Computed values

r2SCAN+rVV10 run on pristine Mo(110) surface, reaction MoCl4* → MoCl3* + Cl* (further dissociation; following MoCl5 → MoCl4* + Cl*; the grafted Mo is bonded to four Mo of the surface), surface cell area 1.12 nm² finished: Mo-Cl distance at the transition state (a bond that the reaction breaks) = 2.67 Å, lower bound on the transition state's imaginary frequency = 60 cm-1
r2SCAN+rVV10 run on pristine Cu(100) surface, reaction MoO2Cl2 → MoO2Cl* + Cl* (dissociative adsorption), surface cell area 1.01 nm² finished: Mo-Cl distance at the transition state (a bond that the reaction breaks) = 2.92 Å, lower bound on the transition state's imaginary frequency = 60 cm-1
r2SCAN+rVV10 run on Ru(0001), with a quarter layer of O in hcp hollows (2×2), reaction MoO2Cl2 → MoO2Cl* + Cl* (dissociative adsorption), 1.01 nm² cell finished: Mo-Cl distance at the transition state (a bond that the reaction breaks) = 3.15 Å, lower bound on the transition state's imaginary frequency = 79 cm-1